Simulation summary

crystal  case  functional  remark  A_iso(¹¹⁵In) [MHz]  principal ¹¹⁵In hyperfine coupling constant of least magnitude [MHz]  principal hyperfine parameter Aii of ¹¹⁵In (second largest in magnitude) [MHz]  ¹¹⁵In hyperfine coupling tensor principal component (largest in magnitude) [MHz]
amorphous InGaZnO4 with a low mass density of 5.53 g cm⁻³  In atom (neighbours O at 2.04, 2.06, 2.18, 2.29 and 2.56 Å; nearest metal Zn at 3.03 Å; 2.84 Å from the defect) at an O vacancy holding one H (charge 0; as H on metal; the missing O was bonded to 3 In and 1 Ga; nearest metals Ga at 1.9 Å, In at 2.3 Å, In at 2.5 Å, In at 2.8 Å and In at 2.9 Å)  r2SCAN  not checked against measurements; a learned potential made the glass; this method's Ga and In couplings were 30 to 70% too small in two measured radicals; the isotropic part lacks core polarization; this form is never the stable one in HSE06  48.7  38.5  41.6  65.9